First-principles data

r²SCAN predicts that Li2BaCaP2 in P-3m1, No. 164 (at T = 300 K) has a phonon frequency below which 50% of the heat is carried of 41 cm⁻¹ and a phonon frequency below which 90% of the heat is carried of 204 cm⁻¹. r²SCAN gives Ti2Ni2AlSb in I-42d, No. 122 (at T = 300 K) a phonon frequency below which 50% of the heat is carried of 69 cm⁻¹ and a phonon frequency below which 90% of the heat is carried of 171 cm⁻¹.